Simulation summary

cubic Si in Fd-3m, cubic, S_i at the 90° Shockley partial, Burgers vector 1/6⟨112⟩, line along ⟨110⟩, glide plane (111), core structure: glide set, with the single-period reconstruction, one defect per 15.4 Å of line by r2SCAN meta-GGA (remark: this method missed its lab check) => segregation energy to the dislocation for charge state 0, sign chosen so that positive means attraction 1.67 eV